Compound, Symmetry, System, Functional, Remark, Result
InSb (F-43m) with Se on 3.12% of the Sb sites (4.5×10²⁰ cm⁻³), -, "periodic array of neutral dopants, at the undoped r2SCAN+rVV10 lattice, no spin-orbit coupling", TASK on r²SCAN geometries, not checked against measurements, Fermi level above the conduction band edge (undoped host with as many electrons in rigid bands) 0.994 eV; density of states at the Fermi level (undoped host with as many electrons in rigid bands) 2.8e+21 per eV per cm³
substitutional H at a site 1.4 Å below the Mo(100) surface, -, "H sits at the side of the vacancy, whose formation is included", rev-vdW-DF2, "this method missed its lab check on pure metals; metastable, as a structure with a displaced host atom lies over 1 eV lower", "substitution energy (H taken from gaseous ½ H2, Mo returned to solid Mo) 1.32 eV; segregation energy (from the like site 4.6 Å deep, negative if this site is favored) -1.59 eV"
clean β-Si3N4(0001) slab, -, "O atom (in CO; bonded to C) of reacted Mo(CO)6 (split into C5MoO5 (on N and Si) and CO (on N and Si)), coverage 0.67 per nm²", r²SCAN on r²SCAN+rVV10 geometries, "the surface is metastable, as it has a lower form; other products may be lower", Bader charge of O (ground state) -1.14 e
C2H4 on bare θ-phase TaN(0001) terminating in Ta, -, "coverage 1.12 per nm², intact", rev-vdW-DF2, "the same calculation in r2SCAN+rVV10 missed its lab check; the surface is metastable, as it has a lower form", adsorption energy (negative if bound) -2.50 eV
amorphous gallium-zinc oxide (1:2 Ga:Zn), -, "O atom (bonded to 4 Zn at 1.96 to 2.06 Å), defect-free, quenched sample 3", LAK on r²SCAN geometries, such values missed their lab check; a learned potential made the glass, quadrupole coupling C_Q of ¹⁷O 2.71 MHz
SiH3N(CH3)2* → N(CH3)2* + SiH3* on Si/Ti-terminated Ti5Si3(0001), -, -, r²SCAN+rVV10//rev-vdW-DF2, "the same calculation in rev-vdW-DF2 missed its lab check; run without spin, with rev-vdW-DF2's change with spin added; the program warned about an electronic state; it probably has a faster way to split", activation barrier from the adsorbed reactant 0.73 eV; energy of the transition state relative to the gas-phase reactant -2.51 eV
product complex of the gas-phase protolysis Pt(CH3)3Cp + HCOOH → Pt(HCOO)(CH3)3 + CpH, -, singlet, PBE0-D3(BJ)//ωB97X-D3(BJ), not checked against measurements, enthalpy at 298 K relative to the separated reactants -18.3 kJ/mol
cubic zinc telluride, -, "point defect P_Zn, charge +1, no free-carrier scattering, 1e20 defects/cm³, 300 K, relaxation-time approximation", HSE06 (partly with r²SCAN force constants) + T-matrix and Boltzmann transport, "the same calculation in r2SCAN missed its lab check on dopants that give free carriers; the defect's scattering is probably a little low; from a small supercell, whose images affect the defect strongly", phonon frequency (below which 50% of the heat is carried) 1.6 THz; phonon mean free path (below which 50% of the heat is carried) 52 nm
rhombohedral antimony, #166, "cleavage along the (0001) plane, A7 structure, cut between atomic planes 2.37 Å apart", RPBE on rescaled r²SCAN geometries, not checked against measurements, "relaxed work of separation (both faces together, in the 1×1 cell) 0.078 J/m²; rigid work of separation (both faces together, unrelaxed) 0.081 J/m²; peak traction (in rigid separation, estimated at r2SCAN's peak opening) 0.77 GPa"
amorphous indium-gallium oxide (3:1 In:Ga), -, "O atom (neighbours In at 2.12 Å (which has 5 O), In at 2.22 Å (6 O), In at 2.26 Å (6 O), In at 2.26 Å (6 O); 2.33 Å from the defect) at an O vacancy (charge +2; the missing O was bonded to 2 In and 1 Ga; nearest metals Ga at 2.3 Å, In at 2.5 Å, In at 2.5 Å, Ga at 2.6 Å and In at 2.9 Å)", r²SCAN, "not checked against measurements; a learned potential made the glass; without the cell's charged background, about 0.2 eV higher per unit of positive charge; with the core hole its sign may differ", initial-state O 1s binding-energy shift (relative to its element's mean in the defect-free film) 0.69 eV; initial-state O 1s binding-energy shift (relative to the same atom without the defect) 0.93 eV
"AlN(10-10) slab, initially bare, with F surface coverage of 6.5 atoms per square nanometre", -, 0.93 nm² cell, r²SCAN+rVV10, "a rebuilt layer, which a real surface needn't reach", number of broken back bonds in the cell 6
cubic boron phosphide, #216, "tin on a phosphorus site at a coherent twin boundary (CTB) on (111), a rotation twin, charge -1", HSE06 on r²SCAN geometries (VASP), not checked against measurements; uncertain by about 0.005 eV from the potential step across the fault, "segregation energy (on the site nearest the fault plane, negative if bound, from the side of the polar fault on which the guest's energy is lower) -0.159 eV"
Ga substituting for Hf near the a-HfO2/a-In3GaZn2O8 interface, -, "1.9 Å into the amorphous HfO2 from interface 1, at a site bonded to 8 O", HSE, one site in one model; a metastable level; this method missed its lab check, transition level above valence band of amorphous In3GaZn2O8 (0/-1) 0.85 eV; transition level below conduction band of amorphous In3GaZn2O8 (0/-1) 1.41 eV; transition level above valence band of amorphous HfO2 (0/-1) 1.29 eV; transition level below conduction band of amorphous HfO2 (0/-1) 4.27 eV
ligand exchange Sc(N(CH3)2)3 + Si2H6 → ScH(N(CH3)2)2 + CH3N(CH3)SiH2SiH3 in the gas phase, -, -, transition-state theory with Eckart tunneling on PBE0-D3(BJ)//ωB97X-D3(BJ), "not checked against measurements; overstated, as the saddle lies below the reactants", "log10 of the rate constant in cm³ molecule⁻¹ s⁻¹ (100 °C, high-pressure limit) -16.6; log10 of the rate constant in cm³ molecule⁻¹ s⁻¹ (200 °C, high-pressure limit) -14.7; log10 of the rate constant in cm³ molecule⁻¹ s⁻¹ (300 °C, high-pressure limit) -13.5; log10 of the rate constant in cm³ molecule⁻¹ s⁻¹ (400 °C, high-pressure limit) -13.1"
α-cristobalite SiO2(101) with a surface Si-CH3 density of 4.9 nm⁻², -, "etch step (*O)3Si(CH3) + HF(g) + NH3(g) → (*O)3SiF + CH4(g) + NH3(g) (HF replacing CH3, with NH3 as the proton's relay), 1.63 nm² cell", r²SCAN+rVV10, charges from the smooth valence density, Bader charge of the reacting Si atom at the transition state 3.21 e; Bader charge of the reacting C atom at the transition state -0.47 e; Bader charge of the reacting F atom at the transition state -0.87 e; Bader charge of the reacting N atom at the transition state -1.25 e
an extra O atom in amorphous TaB2, -, "in one cell, at the highest saddle of the easiest endless path, with nearby atoms Ta 1.98, Ta 2.00, Ta 2.04, B 2.07, B 2.10 Å away, without zero-point energy", PBEsol on rescaled r²SCAN geometries, "not checked against measurements; a saddle's energy may be too low, if the glass itself settled; for H in metallic glasses such barriers are mostly above the measured ones; a learned potential made the glass", "activation energy of permeation (per atom, from triplet O2 gas) 0.49 eV"
reaction Cu(hfac)(cod)* → Cu(hfac)* + cod* on Al-terminated θ-CuAl2(001) precovered with 3.8 CH3 per nm², -, "1.83 nm² cell, cod: 1,5-cyclooctadiene, hfac: hexafluoroacetylacetonate", harmonic transition-state theory on optB88-vdW//rev-vdW-DF2, "the same calculation in rev-vdW-DF2 missed its lab check on clean surfaces' barriers; the surface itself rearranges; a bond is so stretched that an adsorbate may be little more than its pieces; an adsorbed state may be short-lived; it may split as it lands; the saddle has no imaginary mode on a rigid slab; the search may have missed a lower arrangement of the layer; may be too fast, as any rise to the separated fragments isn't counted; further bonds break past the saddle", log10 of the forward rate constant in s⁻¹ (200 °C) 3.9; log10 of the forward rate constant in s⁻¹ (300 °C) 5.5; log10 of the forward rate constant in s⁻¹ (400 °C) 6.6
amorphous 1:2:1 indium-gallium-zinc oxide, -, "O atom (neighbours Ga at 1.83 Å (which has 4 O), Zn at 1.97 Å (5 O), In at 2.05 Å (5 O); 3.6 Å from the defect) at an O vacancy (charge 0; the missing O was bonded to 2 Ga and 2 Zn; nearest metals Ga at 1.3 Å, Zn at 1.8 Å, Zn at 2.0 Å, Ga at 2.4 Å and Ga at 3.2 Å), 1 eV broadening, energy scale calibrated to ZnO's measured peak", r²SCAN with a full core hole, not checked against measurements; a learned potential made the glass; includes a lasting rearrangement of the glass, peak cross-section of the O K-edge absorption (1st of 4 peaks) 1.09 Mb; peak cross-section of the O K-edge absorption (2nd of 4 peaks) 0.95 Mb; peak cross-section of the O K-edge absorption (3rd of 4 peaks) 0.50 Mb; peak cross-section of the O K-edge absorption (4th of 4 peaks) 0.38 Mb
amorphous gallium-zinc oxide (2:1 Ga:Zn), -, "Ga atom (bonded to 4 O; 2.64 Å from the defect) at interstitial H (charge +1; as a hydroxyl; nearest metals Ga at 2.4 Å, Ga at 2.4 Å, Ga at 2.6 Å, Ga at 2.9 Å and Ga at 2.9 Å)", HSE06 on r²SCAN geometries, such values missed their lab check; a learned potential made the glass; includes a lasting rearrangement of the glass, quadrupole coupling C_Q of ⁷¹Ga 13.7 MHz
reaction ZrF4* + H* → ZrF3* + HF* on Si-terminated ZrSi2(021) (axes c < a < b), -, -, RPBE//rev-vdW-DF2, this method puts whole depositions too far uphill, reaction energy (each species adsorbed separately) 1.15 eV
CCHCH2CHCCHCO(a) → CHCCHCH2CHC(a) + CO(a) on the platinum (111) surface, -, -, optB88-vdW//rev-vdW-DF2, the same calculation in rev-vdW-DF2 missed its lab check, activation barrier from the adsorbed reactant 1.09 eV
"MgZnO2(Pmc21):Ta_Mg 6.25%, 1.3×10²¹ cm⁻³", -, "ordered alloy, periodic array of neutral dopants, at the undoped r2SCAN lattice, site symmetry 1, no spin-orbit coupling", TASK on r²SCAN geometries, "the same calculation in HSE06 missed its lab check; another form is close in energy, and other methods may prefer it", rise of the absorption edge (undoped host with as many electrons in rigid bands) 1.032 eV; optical effective mass (undoped host with as many electrons in rigid bands) 0.515 m_e; unscreened plasma energy (undoped host with as many electrons in rigid bands) 1.88 eV
amorphous In-Ga-Zn oxide (In:Ga:Zn = 4:1:1), -, "Zn atom (neighbours O at 1.83, 1.96 and 2.04 Å; nearest metal Ga at 2.67 Å; 1.85 Å from the defect) at an O vacancy (charge +1; the missing O was bonded to 2 In, 1 Ga and 1 Zn; nearest metals Zn at 1.9 Å, Ga at 2.0 Å, In at 2.5 Å, In at 2.7 Å and Ga at 3.2 Å)", LAK on r²SCAN geometries, not checked against measurements; a learned potential made the glass; the structure isn't a minimum in HSE06; the isotropic part lacks core polarization; this form is never the stable one in HSE06, isotropic ⁶⁷Zn hyperfine coupling 98.0 MHz; principal ⁶⁷Zn hyperfine value (smallest in size) 84.0 MHz; principal ⁶⁷Zn hyperfine value (middle in size) 92.0 MHz; principal ⁶⁷Zn hyperfine value (largest in size) 119 MHz
amorphous indium-gallium oxide (2:1 In:Ga), -, hydroxyl's H at interstitial H (charge +1), LAK on r²SCAN geometries, "such values missed their lab check, which had only other elements; a learned potential made the glass; some sites include a lasting rearrangement of the glass", size of the quadrupole coupling C_Q of ²H (mean over the 11 sites where its O is bonded to 3 In) 0.208 MHz; size of the quadrupole coupling C_Q of ²H (mean over the 3 sites where its O is bonded to 1 In and 1 Ga) 0.213 MHz; size of the quadrupole coupling C_Q of ²H (mean over the 7 sites where its O is bonded to 1 In and 2 Ga) 0.204 MHz
reaction RuCp2* → Ru(Cp)* + (Cp)* on Al-terminated RuAl(100) precovered with 6.2 CH3 per nm², -, 1.61 nm² cell, RPBE//rev-vdW-DF2, "the saddle has no imaginary mode on a rigid slab; a lower path may have been missed; DFT didn't follow the whole path; the reactant is unbound in this method, so this means little", activation barrier from the adsorbed reactant 2.60 eV
bixbyite In2O3, Ia-3, "B on In's site, C2-symmetric In site, charge +3, 1 unpaired electron, B relaxed off the site, no free-carrier scattering", HSE06 (partly with r²SCAN force constants) + T-matrix and Boltzmann transport, the same calculation in r2SCAN missed its lab check on dopants that give free carriers; the defect's scattering is probably a little low; leaves out scattering by the defect's spin or reorientation, lattice thermal conductivity at 300 K (1e17 defects/cm³) 12.7 W/(m K); lattice thermal conductivity at 300 K (1e18 defects/cm³) 12.7 W/(m K); lattice thermal conductivity at 300 K (1e19 defects/cm³) 12.1 W/(m K); lattice thermal conductivity at 300 K (1e20 defects/cm³) 9.34 W/(m K)
gas-phase abstraction Ir(cod)Cp + OH → Ir(cyclo[CH2CH2CHCHCH2CHCHCH])Cp + H2O, -, "cod: 1,5-cyclooctadiene", ωB97X-D3(BJ), -, Hirshfeld charge on the Ir in the first product 0.19 e; O-H distance (new bond in the second product) 0.96 Å; O-H Mayer bond order (new bond in the second product) 1.00; Hirshfeld charge on the O in the second product -0.33 e
adsorbate-free 4H-SiC(11-20) surface, -, "C atom (bonded to 3 H and C) of intact adsorbed acetic acid, coverage 0.93 per nm²", r²SCAN+rVV10, "at best metastable, as a reacted form is lower", shortest bond length C-H 1.09 Å; longest bond length C-H 1.10 Å; bond length C-C 1.51 Å; height above the adsorbate-free surface's top heavy atom 2.2 Å
amorphous gallium-zinc oxide (1:5 Ga:Zn), -, "interstitial H (charge 0; as H on metal; nearest metals Zn at 1.6 Å, Zn at 1.7 Å, Zn at 2.6 Å, Zn at 2.7 Å and Ga at 3.3 Å)", HSE, not checked against measurements; a learned potential made the glass; the structure isn't a minimum in HSE06, "energy relative to the mean of the two neighbouring charge states (positive if this form is never stable, counting only the hydride at -1) 2.51 eV"
ZB gallium arsenide, -, "nearest-neighbor Cu_Ga–Ga_As pair, charge -2, atom: Cu with 3 As at 2.33 Å and 1 Ga at 2.66 Å, part of the defect", PBEsol ΔSCF on r²SCAN geometries, "such values missed their lab check, which had only other elements; one k-point can split like atoms by about 0.3 eV; less sure, as charge may have moved towards the hole", core-level Cu 2p binding-energy shift (relative to Cu on Ga's site at charge -2) 0.48 eV
gas-phase dissociative electron attachment e⁻ + NiH(dmamp) → NiH + dmamp⁻, -, dmamp: 1-dimethylamino-2-methyl-2-propoxo, ωB97M-V//ωB97X-D3(BJ), not checked against measurements, thermochemical threshold energy at 0 K 1.67 eV
HfZrO4, Pc, "La on Hf's site next to Sc on Hf's site, polar orthorhombic phase, Hf and Zr in alternate (001) planes, charge -1, spin 1/2, about C1 symmetry, nucleus: Zr with 7 O at 2.02 to 2.29 Å, 2.09 Å from the atom with the most spin", DD-PBE0 on HSE06 geometries, this charge is never the stable one; the isotropic part lacks core polarization, axial ⁹¹Zr hyperfine coupling b (A∥ = a + 2b) 0.66 MHz